DFT results

| crystal | system | functional | remark | result |
|---|---|---|---|---|
| InAs (110) surface, no adsorbates | etch step (*As)(*Br)InBr2 → the surface without it + InBr3(g) (InBr3 leaving; once the site has reacted with 3 Br2), 1.57 nm² cell | rev-vdW-DF2//r2SCAN+rVV10 | not checked against measurements; a lower path may exist; no saddle was found | activation energy barrier 1.20 eV |
| α-cristobalite SiO2(101) surface with 4.9 single silanol groups/nm² | reaction O-La(C5H5)2* + H2O → O-La(C5H5)(OH)* + CpH (co-reactant's ligand exchange; following O-H* + LaCp3 → O-La(C5H5)2* + CpH; the grafted La is bonded to two O and two OH of the surface), 1.63 nm² cell | HSE06-D3(BJ)//r2SCAN+rVV10 | r2SCAN+rVV10 missed its lab check on barriers; a lower path may exist | intrinsic activation energy (adsorbed state to transition state) 1.12 eV; transition state energy ETS referenced to the non-interacting reactants 0.32 eV; activation barrier for the reverse reaction, starting from the adsorbed products 0.47 eV; largest energy rise from any state to any later state along the reaction coordinate, including product desorption 1.12 eV |
| clean GaP(110) | reaction H2S(g) → SH* + H* (dissociative adsorption; SH goes to the Ga atom and H to the P atom) at two bonded surface atoms (bare Ga and bare P), 1.25 nm² cell | HSE06-D3(BJ)//r2SCAN+rVV10 | r2SCAN+rVV10 missed its lab check on barriers | intrinsic activation energy (adsorbed state to transition state) 0.94 eV; transition state energy ETS referenced to the non-interacting reactants -0.11 eV; energy barrier in the reverse direction 1.24 eV |
| NH2/H-terminated AlN(10-10) (one NH2 per surface Al, one H per surface N) | etch step *Al + *NH + HF(g) + HF(g) → *Al-F + *NH-H + HF(g) (HF splitting its H-F bond over Al and NH, with a second HF as the proton's relay), 0.93 nm² cell | rev-vdW-DF2//r2SCAN+rVV10 | not checked against measurements; a higher saddle may lie on the way; other bonds change too; the saddle covers only a later part of the step | energy barrier measured from the path's initial state 0.60 eV; transition state energy ETS referenced to the free reactants -1.50 eV; overall activation barrier including desorption (largest uphill energy difference from any state to a later one) 1.46 eV |